Simulation summary

Formula	Space group	Functional	Remark	Mixing enthalpy with respect to P4/mbm U<sub>2</sub>Co<sub>2</sub>Sn and P4/mbm U<sub>2</sub>Pt<sub>2</sub>Sn [meV per atom]
U<sub>2</sub>CoPtSn	Pmc2<sub>1</sub>, orthorhombic	r2SCAN+SOC	doubtful: it includes the strain energy of another functional's geometry	43.00